Formula & Space group & Theory & Remark & Alloy formation enthalpy from the P4/mmm parent compounds Sc3Co2Pd and Sc3Co2Ni [meV/atom] \\
\hline
Sc6Co4NiPd & #139 & rVV10 & doubtful: it includes the strain energy of another functional's geometry & 6.726 \\